Formula  Symmetry  Theory  net magnetic moment μ [μB per atom]
CeO6Te2  Pbcn  r²SCAN  0.00